First-principles data

MACE-MPA-0+D3(BJ) (machine-learned potential) gives Y2ScAlN4 (Pmmm) (remark: without LO-TO splitting) a highest-frequency Γ mode without LO–TO splitting of 664 1/cm.
PET-MAD-S 1.6+D3(BJ) (machine-learned potential) predicts that TiSn3S3Se5 (P3m1) (-0.8% uniaxial strain along [1-100]) (remark: without LO-TO splitting) has a highest-frequency Γ mode without LO–TO splitting of 342 1/cm.
HSE06 predicts that ordered FeSn0.5Ge0.5 (P4/mmm) (remark: without LO-TO splitting) has a highest-frequency Γ mode without LO–TO splitting of 306 1/cm.
HSE06+D3 predicts that SSeZr (P21/m) ((100) in-plane biaxial strain of +1.5%) (remark: without LO-TO splitting) has a highest-frequency Γ mode without LO–TO splitting of 312 1/cm.
In the lab, Bi (R-3m) shows a highest zone-centre phonon of 90 cm⁻¹ (rhombohedral, single crystal, 300 K, Raman scattering). HSE12s gives rhombohedral elemental bismuth (R-3m) (remark: without LO-TO splitting) a highest-frequency Γ mode without LO–TO splitting of 117 1/cm.
PBEsol gives GdSc4 (I4/mmm) (remark: not the ground state; without LO-TO splitting) a highest-frequency Γ mode without LO–TO splitting of 199 1/cm.
WC predicts that Hf2InMo (P4/mmm) (pressure: 4 GPa) (remark: without LO-TO splitting) has a highest-frequency Γ mode without LO–TO splitting of 202 1/cm.
r2SCAN gives K2YTlI6 (R3) (remark: without LO-TO splitting) a highest-frequency Γ mode without LO–TO splitting of 151 1/cm.
SevenNet-0 (machine-learned potential) gives CsLiMnTe2 (I-4m2) (remark: not the ground state; without LO-TO splitting) a highest-frequency Γ mode without LO–TO splitting of 261 1/cm.
PET-OMAD-S (machine-learned potential) predicts that ordered ZnSe0.4Te0.6 (I-4m2) (remark: without LO-TO splitting) has a highest-frequency Γ mode without LO–TO splitting of 219 1/cm.
r2SCAN+D3(BJ)-ATM gives AsNOTh2 (P3m1) (remark: without LO-TO splitting) a highest-frequency Γ mode without LO–TO splitting of 492 1/cm.
vdW-DF-C09 gives methane (I-43m) (pressure: 2 GPa) (remark: without LO-TO splitting) a highest-frequency Γ mode without LO–TO splitting of 3057 1/cm.
PBEsol predicts that Cl2CuK (I-42d) ((001) in-plane biaxial strain of +1.5%) (remark: without LO-TO splitting) has a highest-frequency Γ mode without LO–TO splitting of 268 1/cm.
rVV10 predicts that BHS (P21/m) (at the lattice parameters of BSF) (remark: without LO-TO splitting) has a highest-frequency Γ mode without LO–TO splitting of 2566 1/cm.
PBEsol gives Au2Cs3I (Immm) (-1% [001] uniaxial strain) (remark: without LO-TO splitting) a highest-frequency Γ mode without LO–TO splitting of 85 1/cm.
PBEsol gives GaN5Y4 (Immm) (remark: without LO-TO splitting) a highest-frequency Γ mode without LO–TO splitting of 604 1/cm.